Simulation summary

## orthorhombic CuSbF₇ (space group Imma, orthorhombic)
r2SCAN shifted to the HSE06 gap results
onset of direct absorption at 1 per μm: 5.68 eV
calculated onset above band gap: 0.81 eV
onset of direct absorption at 10 per μm: 6.31 eV
direct absorption at 589 nm: 0.00 per μm
efficiency of an ideal solar cell 0.5 μm thick by direct absorption: 0.0 %

## tetragonal MnLiRbTe₂ (space group I-4m2, tetragonal)
r2SCAN+rVV10 shifted to the HSE06 gap results
onset of direct absorption at 1 per μm: 3.14 eV
calculated onset above band gap: 0.38 eV
onset of direct absorption at 10 per μm: 3.41 eV
direct absorption at 589 nm: 0.00 per μm
efficiency of an ideal solar cell 0.5 μm thick by direct absorption: 2.9 %

## orthorhombic MnKCl₃ (space group Pnma, orthorhombic)
r2SCAN+U shifted to the HSE06 gap results
onset of direct absorption at 1 per μm: 5.75 eV
calculated onset above band gap: 0.88 eV
onset of direct absorption at 10 per μm: 6.46 eV
direct absorption at 589 nm: 0.00 per μm
efficiency of an ideal solar cell 0.5 μm thick by direct absorption: 0.0 %

## Te2SO7 (space group Pmn21)
r2SCAN+rVV10 shifted to the HSE06 gap results
onset of direct absorption at 1 per μm: 5.01 eV
calculated onset above band gap: 0.06 eV
onset of direct absorption at 10 per μm: 5.24 eV
direct absorption at 589 nm: 0.00 per μm
efficiency of an ideal solar cell 0.5 μm thick by direct absorption: 0.0 %

## pharmacolite (CaHAsO₄·2H₂O)
r2SCAN+rVV10 shifted to the HSE06 gap results
onset of direct absorption at 1 per μm: 6.63 eV
calculated onset above band gap: 0.30 eV
onset of direct absorption at 10 per μm: 7.30 eV
direct absorption at 589 nm: 0.00 per μm
efficiency of an ideal solar cell 0.5 μm thick by direct absorption: 0.0 %

## orthorhombic UBa₂KO₅ (space group Immm, orthorhombic)
r2SCAN+U shifted to the HSE06 gap results
onset of direct absorption at 1 per μm: 4.05 eV
calculated onset above band gap: 0.65 eV
onset of direct absorption at 10 per μm: 5.36 eV
direct absorption at 589 nm: 0.00 per μm
efficiency of an ideal solar cell 0.5 μm thick by direct absorption: 0.6 %

## Mg2Mn3O8 (space group Pmn21)
r2SCAN+U shifted to the HSE06 gap results
onset of direct absorption at 1 per μm: 3.60 eV
calculated onset above band gap: 0.14 eV
onset of direct absorption at 10 per μm: 3.87 eV
direct absorption at 589 nm: 0.00 per μm
efficiency of an ideal solar cell 0.5 μm thick by direct absorption: 0.9 %

## RbLaCdSe3 (space group Cmcm)
r2SCAN+rVV10 shifted to the HSE06 gap results
onset of direct absorption at 1 per μm: 3.01 eV
calculated onset above band gap: 0.07 eV
onset of direct absorption at 10 per μm: 3.66 eV
direct absorption at 589 nm: 0.00 per μm
efficiency of an ideal solar cell 0.5 μm thick by direct absorption: 4.4 %

## monoclinic AlBi₃Sb₂O₁₁ (space group Pc, monoclinic)
r2SCAN shifted to the HSE06 gap results
onset of direct absorption at 1 per μm: 4.40 eV
calculated onset above band gap: 0.10 eV
onset of direct absorption at 10 per μm: 5.02 eV
direct absorption at 589 nm: 0.00 per μm
efficiency of an ideal solar cell 0.5 μm thick by direct absorption: 0.0 %

## triclinic PtS₄F (space group P-1, triclinic)
r2SCAN+rVV10 shifted to the HSE06 gap results
onset of direct absorption at 1 per μm: 2.90 eV
calculated onset above band gap: 0.27 eV
onset of direct absorption at 10 per μm: 3.15 eV
direct absorption at 589 nm: 0.00 per μm
efficiency of an ideal solar cell 0.5 μm thick by direct absorption: 5.3 %

## triclinic CuSnB₂O₆ (space group P-1, triclinic)
r2SCAN shifted to the HSE06 gap results
onset of direct absorption at 1 per μm: 4.14 eV
calculated onset above band gap: 0.07 eV
onset of direct absorption at 10 per μm: 5.39 eV
direct absorption at 589 nm: 0.00 per μm
efficiency of an ideal solar cell 0.5 μm thick by direct absorption: 0.0 %

## trigonal SnHg₃Te₂F₆ (space group P-3m1, trigonal)
r2SCAN+rVV10 shifted to the HSE06 gap results
onset of direct absorption at 1 per μm: 3.55 eV
calculated onset above band gap: 0.21 eV
onset of direct absorption at 10 per μm: 3.61 eV
direct absorption at 589 nm: 0.00 per μm
efficiency of an ideal solar cell 0.5 μm thick by direct absorption: 1.0 %